Crystal, System, Functional, Remark, Result
"hydroxylated wurtzite-phase ZnO(0001) surface, with 5.6 bridging OH per nm²", "reaction O-ZnCl* + H2O → O-Zn(OH)* + HCl (co-reactant's ligand exchange; following O-H* + ZnCl2 → O-ZnCl* + HCl; the grafted Zn is bonded to one O and one OH of the surface), A_cell = 1.08 nm²", r2SCAN+rVV10, other bonds change too; the polar slab has an unscreened field; the reference surface relaxed to a lower form; the saddle covers only part of the step; the surface rearranged as it relaxed, zero-point correction to the activation barrier (from the adsorbed state) -0.01 eV; zero-point correction to the transition-state energy (relative to the separated reactants) 0.08 eV
bare TiN(100) surface, "surface N atom (bonded to 5 Ti, and to Hf of the adsorbate; 0.1 Å above the adsorbate-free surface's top heavy atom) beside the adsorbed product of the step Hf(NMe2)3* → Hf(NMe2)2* + NMe2* (earlier: Hf(NMe2)4 dissociates at its bond to NMe2), θ = 0.86 nm⁻²", r2SCAN on r2SCAN+rVV10 geometries, the program warned about the relaxation's electronic state; the product may have lower forms, "Bader charge of N (ground state) -1.88 e; Bader charge of N (with the core hole, counting its charge) -1.54 e"
clean hexagonal La2O3(0001), "ordered monolayer of the phosphonic acid C18H39O3P (R-PO(OH)2 → RPO3H* + H*, R = octadecyl, H* on a surface anion), 3.74 molecules/nm², 2 per cell", optB88-vdW on rev-vdW-DF2 geometries, "this kind of calculation missed its lab check; such changes were mostly too negative; protons moved, so the layer isn't quite the equation's product; includes a rearrangement of the surface", "change in work function on coating (the step in the vacuum level, with no band bending) 0.23 eV"
clean Si(111) 2×2 surface with Si adatoms, "reaction Sb(CH3)3(g) → Sb(CH3)2* + CH3* (dissociative adsorption; Sb(CH3)2 goes to the Si rest atom and CH3 to the Si adatom) at an adatom and the nearest rest atom (bare Si and bare Si), in-plane supercell area 1.54 nm²", r2SCAN+rVV10, -, zero-point correction to the transition-state energy (relative to the separated reactants) -0.03 eV; zero-point correction to the reaction energy (from the separated reactants to the product) 0.04 eV
the reaction HCOO* → CO2* + H* on Rh(100), -, rev-vdW-DF2, -, C-H distance in the transition state (breaking bond) 1.47 Å; magnitude of the transition state's imaginary frequency (rigid slab) 620 cm-1; net Bader charge on the adsorbate in the transition state -0.76 e; zero-point correction to the forward barrier -0.17 eV
ZnTe, "H in an interstitial position (H_i), μ_tot(q = +1) = 0 μB, μ_tot(q = 0) = 1 μB", HISS + one-dimensional multiphonon theory with HSE06 coupling, "one charge is never the lowest (negative U); other routes probably dominate; such values missed their lab check badly, and real capture can be far faster", direct multiphonon capture cross-section at 300 K (hole capture at charge 0) 2.8e-24 cm²
amorphous In-Ga-Zn oxide (In:Ga:Zn = 2:1:3), "In atom (bonded to 5 O at 2.10 to 2.28 Å), defect-free, quenched sample 7", HSE06 on r2SCAN geometries, "such values missed their lab check, which had only other elements; a learned potential made the glass", quadrupole coupling C_Q of ¹¹⁵In 185 MHz
"In-Ga-Zn oxide (amorphous, 3:1:1 metal atomic ratio)", "Zn atom (bonded to 4 O; 2.85 Å from the defect) at an O vacancy with one H 2.7 Å away (charge -1; as H on metal; the missing O was bonded to 4 In; the metals nearest to the vacant site are In at 1.9 Å, In at 2.3 Å, In at 2.6 Å, In at 2.7 Å and In at 2.8 Å)", r2SCAN, "not checked against measurements; a learned potential made the glass; it may ionize in a larger cell; metals trap two of the electrons, and in HSE06 such forms are almost never as stable as charge +1; without the cell's charged background, about 0.2 eV higher per unit of positive charge; with the core hole its sign may differ", initial-state Zn 1s binding-energy shift (relative to its element's mean in the defect-free film) 0.26 eV; initial-state Zn 1s binding-energy shift (relative to the same atom without the defect) -0.02 eV
"Pca2₁ HfO2 with 6.25% Mg on cation sites, compensated by vacancies on 3.12% of O sites", "εxx = εyy = -2% referred to the polar phase's (001) plane, this phase's own lowest-energy orientation, one SQS realization, Hf30Mg2O62", PBEsol, not checked against measurements, energy relative to the polar Pca21 film -25.2 meV per formula unit
reaction CH4* → CH3* + H* on Si-terminated tetragonal WSi2(112) precovered with 4.8 CH3 per nm², slab cell with a surface area of 1.24 nm², r2SCAN+rVV10//rev-vdW-DF2, the same calculation in rev-vdW-DF2 missed its lab check on clean surfaces' barriers, "activation barrier from the adsorbed reactant 2.22 eV; reverse activation barrier from the separately adsorbed products 1.53 eV; energy of the transition state relative to the gas-phase reactant 2.08 eV; energy of the transition state less that on the clean surface, both relative to the gas 0.81 eV"
a-In-Ga-O (cation ratio In:Ga = 1:2), "O atom (bonded to 1 In and 2 Ga; 2.58 Å from the defect) at interstitial H (charge -1; as H on metal; nearest metals In at 1.8 Å, In at 2.0 Å, Ga at 2.7 Å, Ga at 2.9 Å and Ga at 3.0 Å)", r2SCAN, such values missed their lab check; a learned potential made the glass; usually not the lowest form at this charge, quadrupole coupling C_Q of ¹⁷O -4.95 MHz; field-gradient asymmetry η 0.87
adsorbate-free Ir(111) surface, "ordered monolayer of the thiol C11H24S (R-SH → RS* + ½ H2, R = undecyl), 3.93 molecules/nm², 1 per cell", BEEF-vdW on rev-vdW-DF2 geometries, this kind of calculation missed its lab check; such changes were mostly too negative, change in work function on coating -1.80 eV